{"formula": "Cd4TeSe2S", "sg": "I-42m, No. 121", "case": "(110) face, against: CdTe", "xc": "band alignment in G0W0 (on r2SCAN's bands)", "G0W0 ionization potential [eV]": 6.71, "electron affinity from one-shot GW [eV]": 4.94, "G0W0 conduction band offset relative to CdTe [eV]": -0.45, "hole barrier height Φ_h from CdTe (G0W0) [eV]": 0.42, "minimum carrier injection barrier from CdTe in G0W0 [eV]": -0.45}
{"formula": "Sn2SiS6", "sg": "Ibam", "case": "(011) surface", "xc": "band alignment in G0W0 (on r2SCAN's bands)", "remark": "the crystal distorts in a learned potential", "G0W0 ionization potential [eV]": 7.58, "electron affinity from one-shot GW [eV]": 4.38, "hole barrier height Φ_h from rutile-phase TiO2 (G0W0) [eV]": -0.59, "lower of the G0W0 electron and hole injection barriers from rutile TiO2 [eV]": -0.59, "G₀W₀ CBM of the lowest-energy facet referenced to the CBM of rutile TiO2 [eV]": 0.41}
{"formula": "Ag2CdSiTeS3", "sg": "Cm, No. 8", "case": "(111) face", "xc": "band alignment in G0W0 (on r2SCAN's bands)", "remark": "a learned potential puts a cut that couldn't be used 0.06 J/m² lower", "G0W0 ionization potential [eV]": 6.24, "electron affinity from one-shot GW [eV]": 4.56, "G₀W₀ band-edge margin for HER at pH 7 [eV]": -0.53, "O₂/H₂O redox energy at pH 7 relative to the G0W0 quasiparticle VBM [eV]": 0.98, "min(HER margin, OER margin) at pH = 7 (G0W0, lowest-energy facet) [eV]": -0.53}
{"formula": "Ca3Ga2N4", "sg": "C2/c, No. 15", "case": "(101) face", "xc": "band alignment in G0W0 (on r2SCAN's bands)", "remark": "about 1.2 eV less on a face of like energy", "G0W0 ionization potential [eV]": 4.12, "electron affinity from one-shot GW [eV]": 0.64, "O₂/H₂O redox energy at pH 7 relative to the G0W0 quasiparticle VBM [eV]": -1.13, "min(HER margin, OER margin) at pH = 7 (G0W0, lowest-energy facet) [eV]": -1.13}
{"formula": "BiNb2O6F", "sg": "Imma, No. 74", "case": "(110) face", "xc": "band alignment in G0W0 (on r2SCAN's bands)", "remark": "the crystal distorts in a learned potential", "G0W0 ionization potential [eV]": 8.09, "electron affinity from one-shot GW [eV]": 4.55, "G₀W₀ band-edge margin for HER at pH 7 [eV]": -0.52, "O₂/H₂O redox energy at pH 7 relative to the G0W0 quasiparticle VBM [eV]": 2.83, "min(HER margin, OER margin) at pH = 7 (G0W0, lowest-energy facet) [eV]": -0.52}
{"formula": "Rb2GeTeO6", "sg": "R3", "case": "(0001) surface", "xc": "band alignment in G0W0 (on r2SCAN's bands)", "G0W0 ionization potential [eV]": 4.87, "electron affinity χ of the lowest-energy surface from G_0W_0 [eV]": -0.76}
{"formula": "thortveitite (Sc2Si2O7)", "sg": "C2/m", "case": "(110) surface", "xc": "band alignment in G0W0 (on r2SCAN's bands)", "remark": "about 0.6 eV more on a face of like energy", "G0W0 ionization potential [eV]": 9.50, "electron affinity from one-shot GW [eV]": 1.67}
{"formula": "MgZn3Se4", "sg": "I-42m, No. 121", "case": "(110) face, atoms: as cut", "xc": "band alignment in G0W0 (on r2SCAN's bands)", "remark": "from the mean of two faces 0.5 eV apart", "G0W0 ionization potential [eV]": 6.45, "electron affinity from one-shot GW [eV]": 3.25}